InGaZnO4:As (R3m, 11.1% substitution on the Ga site, [As] = 1.4×10²¹ cm⁻³) (Ga/Zn layer-ordered crystal, periodic neutral dopants on C_s sites, pristine r2SCAN cell, no SOC) was studied in TASK on r2SCAN geometries (remark: not checked against measurements; another form is close in energy, and other methods may prefer it), where its As p level centre in the conduction band, measured from the valence-band maximum equals 5.07 eV, its bottom of the As p level in the conduction band (above the valence band edge) equals 4.88 eV, its top of the arsenic p level in the conduction band, referenced to the valence band top equals 5.40 eV, its filling fraction of the As p level lying in the CB equals 0.0 % and its share on As of the As p level in the conduction band equals 36 %.